Calculated properties

rVV10 run on Ga2Se2Te in R-3m, no. 166, +1% biaxial strain in the (0001) plane finished: DOS within ~0.2 eV of EF = 0.345 states/eV per atom, energy difference ΔE with respect to the unstrained lattice = 1.645 meV atom⁻¹, avg. in-plane stress (+ = tension) = 1.010 GPa
HSE run on MgTiCuZn in F-43m finished: lowest optical phonon frequency at Γ (imaginary shown as negative) = 127.7 cm-1
AM05 run on AuAlSe2 in R-3m, no. 166 finished: theoretical E_gap = 1.0 eV
HSE run on SrCdCu4O6 in Pmm2, no. 25, +3.6% biaxial strain in the (001) plane finished: average volume per atom = 13 Å^3/atom
GGA-PBEsol run on GaAl3AsSb3 in R3m, no. 160 finished: average volume per atom = 27 Å^3/atom
GGA-PBEsol run on Sc2NbZn in P4/mmm, no. 123, -3.6% biaxial strain in the (100) plane, other dimensions held finished: lowest optical phonon frequency at Γ (imaginary shown as negative) = 121.7 cm-1
GGA-PBEsol run on SrS2 in I4/mcm, at 1.5 GPa finished: average volume per atom = 23 Å^3/atom
r²SCAN-L run on CdBi2HfO6 in R3, no. 146 finished: ΔEf = -2.0 eV atom⁻¹
HSE run on scheelite SrWO4 in I41/a, +1.5% uniaxial strain along [110] finished: theoretical lowest direct bandgap = 6.037 eV
rVV10 run on Ge3S2SeTe3 in R3, no. 146 finished: DOS within ~0.2 eV of EF = 0.489 states/eV per atom
r²SCAN run on dimanganese nitride in P6_3/mmc, no. 194, +1.2% biaxial strain in the (0001) plane finished: εzz (z normal to the (0001) plane) = -0.684 %
PET-MAD-S 1.6 (machine-learned potential) run on YScCS in P6_3mc, no. 186 finished: C44 = 78.23 GPa, Hill-averaged Poisson ratio = 0.196, aggregate compressional wave velocity VP = 7.087 km/s, polycrystalline shear wave velocity = 4.360 km/s, elastic Debye temperature θD = 553.2 K